Computed values

We ran r²SCAN on tungsten (space group Im-3m, #229) (under uniaxial tension along [210], all other stress components relaxed) and found that its shortest W–W bond length at peak stress among bonds present in the unstrained crystal is 2.69 Å and its d_max(W–W) at peak stress over the neighbour pairs of the undeformed lattice is 3.49 Å.